Computed values

Formula, Space group, experiment, Method, Bulk elastic modulus [GPa]
Ti3Ru, Immm, -, DFT (PBEsol), 158
NbSiBi, P4/nmm, -, PET-MAD-S 1.6 (machine-learned potential), 112
Co5Al, Cmmm, -, MACE-MPA-0 (machine-learned potential), 169
Li2YSbSe4, P2/m, -, DFT (PBEsol), 44
potassium hexafluoroosmate(V), R-3m, -, SevenNet-l3i5 (machine-learned potential), 19
HfTa5C6, P-3m1, -, DFT (PBEsol), 328
In2Ga2AlP5, Imm2, -, PET-OMAD-S (machine-learned potential), 73
Ta6PtSn, Pm-3, -, SevenNet-0 (machine-learned potential), 205
YPdZn, Cmcm, -, DFT (PBEsol), 102
Cd3Hg2Te5, R3m, -, Stillinger-Weber (force field), 42
Ba2GaTaO6, Fm-3m, -, MACE-MPA-0+D3(BJ) (machine-learned potential), 155
MgRh2AgB, P4/mmm, -, DFT (PBEsol), 166
LiKAl2S4, I-4, -, PET-MAD-S 1.6 (machine-learned potential), 36
LaZnSi, Pmmm, -, DFT (PBEsol), 82
BaSrMg, Imma, -, PET-MAD-S 1.6 (machine-learned potential), 12
ZrMoN, Pmn21, -, PET-OMAD-S (machine-learned potential), 215
Sc6In2O, Fm-3m, -, DFT (PBEsol), 83
TiRu2Ni, P4/mmm, -, MACE-MPA-0 (machine-learned potential), 199
Cd2Hg2ZnTe5, R3m, -, Stillinger-Weber (force field), 45
GdPdZn2Al, Imm2, -, r2SCAN meta-GGA, 94
MgBi2O6, P-31m, -, vdW-DF-C09, 102
Ti4ZnInO2, P-6m2, -, HSE06 hybrid DFT, 154
MgY2SiO6, R-3, -, PET-OMat-S (machine-learned potential), 156
magnesium oxide, P42/mnm, MgO (Fm-3m): bulk modulus = 162 GPa (300 K), r2SCAN meta-GGA, 121